* HfZr3O8 (Amm2), -3% biaxial strain in the (001) plane, other dimensions held: SevenNet-0 (machine-learned potential) E_strained − E_unstrained 35.44 meV per atom, average in-plane stress (σxx + σyy)/2 (tensile > 0) -16.66 GPa
* tetragonal GeSi6C7 (I-4m2, No. 119), (100) in-plane biaxial strain of -2%: MACE-MPA-0+D3(BJ) (machine-learned potential) E_strained − E_unstrained 14.10 meV per atom, average in-plane stress (σxx + σyy)/2 (tensile > 0) -10.99 GPa
* monoclinic MgZn3O4 (Cm, No. 8), (100) in-plane biaxial strain of -4.5%: PET-OMAD-S (machine-learned potential) E_strained − E_unstrained 32.66 meV per atom, average in-plane stress (σxx + σyy)/2 (tensile > 0) -10.14 GPa
* HgMgS2 (P3m1), +2% uniaxial strain along [0001], other dimensions held: DFT (PBE) E_strained − E_unstrained 2.541 meV per atom, stress along the uniaxial loading direction (positive for tension) 1.682 GPa
* orthorhombic FeCoNi2 (Pmma, No. 51), (001) in-plane biaxial strain of -1.6%: EAM (force field) E_strained − E_unstrained 5.529 meV per atom, average in-plane stress (σxx + σyy)/2 (tensile > 0) -5.088 GPa
* Au3In2 (P-3m1), -1% biaxial strain in the (0001) plane: DFT (r2SCAN) (remark: doubtful) E_strained − E_unstrained 2.020 meV per atom
* Ga5PAs4 (R3m), +1.5% biaxial strain in the (0001) plane: PET-OMat-S (machine-learned potential) E_strained − E_unstrained 4.724 meV per atom, average in-plane stress (σxx + σyy)/2 (tensile > 0) 2.081 GPa
* monoclinic InCu7O4 (P2/m, No. 10), +2% axial strain in the [001] direction: MACE-MPA-0 (machine-learned potential) E_strained − E_unstrained 0.562 meV per atom, stress along the uniaxial loading direction (positive for tension) 0.650 GPa
* orthorhombic GeSiO4 (Cmmm, No. 65), uniaxially strained by +2% along [001], zero transverse strain: rigid-ion Morse (force field) E_strained − E_unstrained 6.047 meV per atom, stress along the uniaxial loading direction (positive for tension) 10.60 GPa
* hcp Cu (P63/mmc), +1% uniaxial strain along [11-20]: GFN1-xTB (tight binding) E_strained − E_unstrained 0.110 meV per atom, stress along the uniaxial loading direction (positive for tension) 0.541 GPa
* orthorhombic InGa2As3 (Imm2, No. 44), (010) in-plane biaxial strain of -0.5%: GFN1-xTB (tight binding) E_strained − E_unstrained 0.396 meV per atom, average in-plane stress (σxx + σyy)/2 (tensile > 0) -0.521 GPa
* β-GaS (P63/mmc), +2% biaxial strain in the (0001) plane: vdW-DF-C09 E_strained − E_unstrained 6.892 meV per atom, average in-plane stress (σxx + σyy)/2 (tensile > 0) 2.406 GPa